Pd5In (P-62m) by r2SCAN => electronic density of states at the Fermi level N(E$_{F}$) 0.68 per eV per atom
SrAu6Bi2 (Immm) by r2SCAN => electronic density of states at the Fermi level N(E$_{F}$) 0.37 per eV per atom
Hf$_{3}$Ni$_{2}$IrGa$_{3}$ (#189) by r2SCAN => electronic density of states at the Fermi level N(E$_{F}$) 0.47 per eV per atom
Ca$_{3}$Ir$_{2}$Si$_{3}$ (#63) by r2SCAN => electronic density of states at the Fermi level N(E$_{F}$) 0.48 per eV per atom
KGe$_{2}$Cl$_{6}$ (#12) by r²SCAN+rVV10 => electronic density of states at the Fermi level N(E$_{F}$) 0.11 per eV per atom
Mg2CuZn2 (Cmc21) by r2SCAN => electronic density of states at the Fermi level N(E$_{F}$) 0.23 per eV per atom
Mg$_{8}$Pd$_{2}$Ga (#8) by r2SCAN => electronic density of states at the Fermi level N(E$_{F}$) 0.28 per eV per atom
trititanium aluminide (#59) by r2SCAN => electronic density of states at the Fermi level N(E$_{F}$) 0.77 per eV per atom
La4Co2Ag (Cmcm) by r2SCAN => electronic density of states at the Fermi level N(E$_{F}$) 0.78 per eV per atom
FeNb$_{3}$S$_{6}$ (#182) by r2SCAN => electronic density of states at the Fermi level N(E$_{F}$) 0.48 per eV per atom
Na$_{3}$Cd$_{2}$IrO$_{6}$ (#12) by r2SCAN => electronic density of states at the Fermi level N(E$_{F}$) 0.078 per eV per atom
Li5ScSn6 (P2/m) by r2SCAN => electronic density of states at the Fermi level N(E$_{F}$) 0.28 per eV per atom
ScNb5Mo6 (Immm) by r2SCAN => electronic density of states at the Fermi level N(E$_{F}$) 0.88 per eV per atom
CrAg$_{8}$ (#139) by r2SCAN => electronic density of states at the Fermi level N(E$_{F}$) 0.26 per eV per atom
Th$_{2}$Ni$_{2}$Te (#12) by r2SCAN => electronic density of states at the Fermi level N(E$_{F}$) 0.33 per eV per atom
Eu$_{5}$V$_{3}$O$_{7}$S$_{6}$ (#59) by r2SCAN => electronic density of states at the Fermi level N(E$_{F}$) 0.89 per eV per atom